{"compound": "MnAlSi", "space_group": "I4mm", "method": "optPBE-vdW", "Hill shear modulus [GPa]": 129.3, "E_Hill [GPa]": 306.9, "elastic stiffness c11 [GPa]": 298.4, "elastic stiffness c12 [GPa]": 93.17, "elastic stiffness c13 [GPa]": 105.3}
{"compound": "Ti₄Ta₂C₅", "space_group": "C2/m", "method": "PET-OMAD-S (machine-learned potential)", "Hill shear modulus [GPa]": 153.8, "E_Hill [GPa]": 370.6, "VRH Poisson's ratio": 0.205, "polycrystalline P-wave velocity [km/s]": 7.083, "polycrystalline shear wave velocity [km/s]": 4.315, "θ_D from elastic constants [K]": 634.0}
{"compound": "diamond-cubic germanium", "space_group": "Fd3̄m", "method": "r2SCAN", "Hill shear modulus [GPa]": 55.20, "E_Hill [GPa]": 131.9, "elastic stiffness c11 [GPa]": 126.6, "elastic stiffness c12 [GPa]": 44.73, "elastic stiffness c44 [GPa]": 67.45, "VRH Poisson's ratio": 0.195, "lab value": "shear modulus 54.6 GPa, Young's modulus 130 GPa, C11 128.5 GPa (cubic, 298 K), C12 48.23 GPa (single crystal, 298 K), C44 66.66 GPa (single crystal, 298 K), Poisson's ratio 0.27 (diamond, 300 K)"}
{"compound": "Mg₄Au₆InHg", "space_group": "P2/m", "method": "PET-MAD-S 1.6 (machine-learned potential)", "Hill shear modulus [GPa]": 19.16, "E_Hill [GPa]": 53.41, "largest normal-mode wavenumber at the simulation cell's Brillouin-zone center [cm⁻¹]": 251.8, "VRH Poisson's ratio": 0.394, "polycrystalline P-wave velocity [km/s]": 3.015, "polycrystalline shear wave velocity [km/s]": 1.261}